First-principles data

When Sr3TaN3 (#63) is calculated with PBEsol (remark: without LO-TO splitting), the ω_max(Γ) is 773 cm-1.
We ran PBEsol on HfTiCSb (#187) (lattice fixed to that of HfZrCSb) and found that its resistivity ρ at 300 K is 30 micro-ohm cm.
We ran LDA on Ga2Al2As3Sb (Cmm2) and found that its harmonic mean of the directional hole effective masses is 0.129 mₑ, its shear modulus (VRH average) is 39.07 GPa, its aggregate Young's modulus Y (VRH) is 98.83 GPa, its ν_VRH is 0.265 and its hardness (Vickers, empirical estimate) is 5.899 GPa.
When MoIr3 (P63/mmc) is calculated with r2SCAN, the lowest Γ-point phonon frequency excluding acoustic modes (imaginary reported as negative) is 101.0 cm-1.